Compound & Case & Functional & Remark & Hf-177 isotropic HFCC [MHz] & ¹⁷⁷Hf anisotropic hyperfine parameter b (A∥ = a + 2b) [MHz] \\
\hline
baddeleyite-type hafnium oxide & indium-for-hafnium substitution complexed with a lanthanum-for-hafnium substitution, charge -1, spin 1/2, about C1 symmetry, nucleus: Hf with 7 O at 2.03 to 2.31 Å, 2.16 Å from the atom with the most spin & r²SCAN on HSE06 geometries & this charge is never the stable one; the isotropic part lacks core polarization & -4.25 & 1.79 \\